LDA gives a neutral vacancy on the Ge sublattice (VGe) (site 2 of 3) in orthorhombic Si2CGe [Pmm2, orthorhombic] (48-atom simulation cell, with respect to the elemental phases) (remark: doubtful: it includes the strain energy of another functional's geometry) a formation enthalpy of -0.18 eV.